Simulation summary

r²SCAN+rVV10 run on free-standing ZrO2 slab (parent phase: monoclinic P21/c, orientation: (-101), cation layers: 8), with 3 NH3 taken up on each face per 35 Å² cell (remark: not checked against measurements; the lowest empty level may be a vacuum state; some molecules are loosely bound and turn easily; sensitive to the arrangement of H; the k-mesh can miss a band edge) finished: electron affinity of the surface with the higher vacuum level = 1.06 eV, electron affinity (E_vac − E_C), lower-E_vac surface = 0.58 eV, computed band gap (counting any surface states) = 3.66 eV
one-shot HSE06 on r²SCAN+rVV10 orbitals and geometries run on freestanding Hf0.5Zr0.5O2 membrane with (010) faces and 6 cation layers, derived from the antipolar orthorhombic Pbca polymorph, indexed on a 10.0 × 5.2 × 5.1 Å cell, Hf and Zr in alternate planes, bare (remark: not checked against measurements; the k-mesh can miss a band edge) finished: electron affinity from the bulk band edge for the surface with the higher vacuum level = 4.16 eV, electron affinity (EA) based on the bulk conduction band edge, on the side where the vacuum level is lower = 3.26 eV
r²SCAN+rVV10 run on a free-standing (-111) film of 10 cation layers cut from monoclinic (P21/c) HfO2, bare (remark: not checked against measurements; the k-mesh can miss a band edge) finished: electron affinity measured from the bulk E_C to the mean of the two surface vacuum levels = 2.74 eV